DFT results

amorphous Al$_{2}$O$_{3}$ surface bearing 7.2 OH groups per nm², reaction Mo(cht)(CO)3 → Mo(cht)(CO)2* + CO (Mo(cht)(CO)3 = tricarbonyl(cycloheptatriene)molybdenum) at a full inhibitor layer of (dimethylamino)trimethylsilane (bound by SiMe3(NMe2) + H* → SiC3H9* + C2H7N; 2.7 per nm²), less one molecule per cell,, A = 1.11 nm², P = 10 Pa | transition-state theory on HSE06-D3(BJ)//r2SCAN+rVV10 (remark: not checked against measurements; an unconfirmed saddle; one patch of a glass that a learned potential made; the slab has a lower form; with estimated vibrations) | log10 of the net rate per site in s⁻¹, ignoring competing reactions (150 °C): -11.8 | log10 of the net rate per site in s⁻¹, ignoring competing reactions (250 °C): -10.1 | log10 of the net rate per site in s⁻¹, ignoring competing reactions (350 °C): -8.9
β-Si3N4(0001) with 6.0 OH and 6.0 NH per nm², reaction O-H* + butanal → O-(butanal·H)*, 1.50 nm² cell, gas at 10 Pa | transition-state theory on ωB97M-V//r2SCAN+rVV10 (remark: r2SCAN+rVV10 missed its lab check on sticking probabilities; an unconfirmed saddle; the product can fall back, so it assumes a further step that takes 1 s; the slab has a lower form; with estimated vibrations) | log10 of the net rate per site in s⁻¹, ignoring competing reactions (150 °C): -5.3 | log10 of the net rate per site in s⁻¹, ignoring competing reactions (250 °C): -7.0 | log10 of the net rate per site in s⁻¹, ignoring competing reactions (350 °C): -8.2 | log10 of the net rate per site in s⁻¹, ignoring competing reactions (450 °C): -9.1
amorphous SiO$_{2}$ surface bearing 4.1 OH groups per nm², reaction O-H* + Ge2H6 → O-GeH3* + GeH4, A = 1.45 nm², P = 10 Pa | transition-state theory on optB88-vdW//r2SCAN+rVV10 (remark: r2SCAN+rVV10 missed its lab check on sticking probabilities; one patch of a glass that a learned potential made; the slab has a lower form; with estimated vibrations) | log10 of the net rate per site in s⁻¹, ignoring competing reactions (150 °C): -16.3 | log10 of the net rate per site in s⁻¹, ignoring competing reactions (250 °C): -13.2 | log10 of the net rate per site in s⁻¹, ignoring competing reactions (350 °C): -11.1 | log10 of the net rate per site in s⁻¹, ignoring competing reactions (450 °C): -9.5
Ru (0001), bare, reaction Ru(EtCp)2 → C14H17Ru* + H* (by C-H scission; Ru(EtCp)2 = bis(ethylcyclopentadienyl)ruthenium) at a full inhibitor layer of pyridine (bound by pyridine → pyridine*; 2.5 per nm²), A = 1.57 nm², P = 10 Pa | transition-state theory on r2SCAN+rVV10 (remark: not checked against measurements; assumes that the H is carried off; other bonds change too; the inhibitors move aside, over an unknown barrier; with estimated vibrations) | log10 of the net rate per site in s⁻¹, ignoring competing reactions (150 °C): 0.1 | log10 of the net rate per site in s⁻¹, ignoring competing reactions (250 °C): -0.2 | log10 of the net rate per site in s⁻¹, ignoring competing reactions (350 °C): -0.4
W (110), bare, reaction [C4H12NSi]* + Hf(NMe2)4 → NMe2* + [C4H12NSi]Hf(NMe2)3* (Hf(NMe2)4 = tetrakis(dimethylamido)hafnium) at a full inhibitor layer of bis(dimethylamino)dimethylsilane (bound by SiMe2(NMe2)2 → SiC4H12N* + C2H6N*; 1.3 per nm²), A = 1.48 nm², P = 10 Pa | transition-state theory on optB88-vdW//r2SCAN+rVV10 (remark: not checked against measurements; from a constrained structure, not a true saddle; the final products' energy is unknown; with estimated vibrations) | log10 of the net rate per site in s⁻¹, ignoring competing reactions (150 °C): -33.3 | log10 of the net rate per site in s⁻¹, ignoring competing reactions (250 °C): -28.3 | log10 of the net rate per site in s⁻¹, ignoring competing reactions (350 °C): -24.8